First-principles data

Crystal, Symmetry, Theory, Result
HfTi2O6, I41/amd, r2SCAN+rVV10, ΔHf -3.5 eV per atom
C₂TeY₂ (110) surface, I4₁/amd, r2SCAN+rVV10, work function Φ 3.0 eV
As₂SSeSi₄Zr₄, P4mm, r2SCAN, average surface energy of the equilibrium crystal shape 0.61 J/m^2; Wulff area fraction of the main facet family 71 %; flatness of the equilibrium crystal habit 4.62; elongation of the Wulff shape 1; degree of sphericity of the equilibrium crystal habit 0.63; 5 nm particle formation energy -0.923 eV per atom
Ni4Al3Si, R3, r2SCAN, average volume per atom 12 Å3/atom